First-principles data

optB88-vdW run on ZrPtS2Se2 (P-3m1, #164), under +2.25% shear between [1-100] and [11-20] finished: D(E) averaged from about 0.4 eV below to about 0.4 eV above E_F = 0.152 states/eV per atom
DFT-PBEsol run on Zr4Co7Ge6 (Im-3m, #229) finished: D(E) averaged from about 0.4 eV below to about 0.4 eV above E_F = 0.494 states/eV per atom
DFT-PBEsol run on W5MoN6 (Imm2, #44), +4.5% isotropic strain within the (001) plane finished: D(E) averaged from about 0.4 eV below to about 0.4 eV above E_F = 0.530 states/eV per atom, ΔE vs. the undeformed cell = 88.79 meV/atom, mean biaxial stress (tension positive) = 28.96 GPa
DFT-PBE run on MnP-type IrSi (Pnma, #62) finished: D(E) averaged from about 0.4 eV below to about 0.4 eV above E_F = 0.382 states/eV per atom
DFT (LDA) run on PtPd (Fd-3m, #227) (remark: doubtful) finished: D(E) averaged from about 0.4 eV below to about 0.4 eV above E_F = 1.591 states/eV per atom
PBE+D3(BJ) run on Nb2W2S5Se3 (P3m1, #156) (remark: doubtful) finished: D(E) averaged from about 0.4 eV below to about 0.4 eV above E_F = 0.371 states/eV per atom
DFT-PBEsol run on HfTi2Nb3N6 (C2/m, #12), ε_[001] = -1%, uniaxial finished: D(E) averaged from about 0.4 eV below to about 0.4 eV above E_F = 0.418 states/eV per atom, ΔE vs. the undeformed cell = 1.239 meV/atom, uniaxial stress (tension positive) = -3.813 GPa
DFT-PBEsol run on VH2 (I4/mmm), on the lattice of CrH2 finished: D(E) averaged from about 0.4 eV below to about 0.4 eV above E_F = 0.439 states/eV per atom, frequency of the highest optical mode at Γ in the computed cell = 1538 cm⁻¹